Within rev-vdW-DF2, single K atom on free-standing monolayer 1H-TaS2 with a single Ta vacancy (transition state for permeation through the layer) is found to have an absolute out-of-plane displacement from the sheet mid-plane of 0.00 Å, a K Bader charge of 0.67 e, a Hirshfeld-partitioned spin magnetization on K of 0.00 Bohr magnetons, a total spin magnetic moment of 0 Bohr magnetons, a shortest K-S distance of 2.84 Å and a shortest K-Ta distance of 3.33 Å.